DFT results

adsorbed Mo monomer on a pseudomorphic Co double layer on Rh(111) by PBEsol (remark: not checked against measurements; a lower route may have been missed; it's partly embedded in the top layer; functionals disagree on its spin; the added element's arrangement is assumed) => lowest hopping diffusion barrier 0.671 eV, energy barrier for the exchange mechanism with a surface atom 0.571 eV
reaction Ir(EtCp)(cod)* + O* → Ir(cyclo[C(CHCH3)CHCHCHCH])(cod)* + OH* on Ir(211), cod: 1,5-cyclooctadiene by rev-vdW-DF2 (remark: this method missed its lab check; an adsorbate's ring lies on the surface, and has nearly left its metal; a lower path, on which other bonds change too, may exist; the barrier may be far too high, as the path may not begin at the reactant's lowest pose) => transition-state energy relative to the separately adsorbed reactants 1.80 eV
bare Si0.5Ge0.5(100), with buckled dimers (p(2×2)), Si atom (in SiH3; bonded to 3 H, and to Ge of the surface) of reacted trisilylamine (split into SiH3 (on Ge) and H6NSi2 (on Si)), coverage 0.82 per nm² by HSE06 ΔSCF on r2SCAN+rVV10 geometries (remark: not checked against measurements; one random arrangement of the alloy; other products may be lower) => Si 2p3/2 XPS chemical shift vs. the Si atom bonded to 3 H and N in the free SiH3(NSi2H6) molecule -2.05 eV
Si, Zn_Si–Al_Si center, spin magnetic moments of 1 and 0 μB in charge states 0 and -1, respectively by HSE06 => trap level Et − Ev (−/0) 0.19 eV, trap depth Ec − Et (−/0) 0.94 eV
InGaZnO4 [P2/m], Rh on Ga's site, Ga and Zn ordered in rows, charge -1, spin 1/2, about Cs symmetry, nucleus: In with 6 O at 2.15 to 2.23 Å, 3.63 Å from the atom with the most spin, mean of 2 alike by DD-PBE0 on HSE06 geometries => e²Qq/h of ¹¹⁵In 172 MHz, spin-up minus spin-down electron count in the atom's Voronoi cell 0.000 electrons
amorphous multicomponent oxide with In, Ga and Zn cations in a mole ratio of 1:3:2, In atom (bonded to 5 O at 2.08 to 2.22 Å), defect-free, melt-quenched sample 6 by r2SCAN (remark: such values missed their lab check, which had only other elements; a learned potential made the glass) => ¹¹⁵In NMR quadrupolar coupling parameter C_Q -192 MHz, EFG asymmetry parameter η 0.50
cubic Y2O3 [Ia-3], Fe on Y's site, in its lowest form at each charge by r2SCAN (remark: the supercell may bias an open shell's anisotropy; not checked against measurements) => minimum dE_f/dε over defect orientations for biaxial tensile strain in the (001) plane, q = -1, EF at the VBM 40 meV/%, max. slope of formation energy vs. (001) biaxial tensile strain across orientational variants of the defect, q = -1, EF = VBM 61 meV/%, strain sensitivity of the defect formation energy under [110] uniaxial tensile stress, signed minimum over orientations (q = -1, Fermi level at VBM) 3 meV/%, formation energy change per unit tensile strain under [110] uniaxial stress, highest value over orientations, q = -1, EF at the valence band maximum 34 meV/%
the reaction Al(CH3CH(CH2)CH3)3* + NiCl2* → Al(CH3CH(CH2)CH3)3Cl* + NiCl* on Al-terminated Ni2Al3(10-11) by rev-vdW-DF2 (remark: this method missed its lab check; the barrier may be far too high, as the path may not begin at the reactant's lowest pose; only an estimate, as no saddle converged) => transition-state energy relative to the separately adsorbed reactants 0.53 eV